First-principles data

Compound & System & Theory & Change in the cell's outward dipole (after the step, with any gaseous product gone, from the surface before the step) [e Å] \\
\hline
(2×1)-reconstructed Si(100) surface with each dimer atom capped by a single H & etch step (*O)(*Si)(*SiH)SiH + F2(g) → (*O)(*SiH)SiHF + *SiF (F2 breaking the Si-Si back bond; O inserted in one of its back bonds), 1.18 nm² cell & r²SCAN+rVV10 & -0.10 \\